crystal, symmetry, functional, remark, ΔHf [eV atom⁻¹]
In4Ga4P2Sb3As3, C2, PBEsol+D3(BJ), doubtful: it includes the strain energy of another functional's geometry, -0.08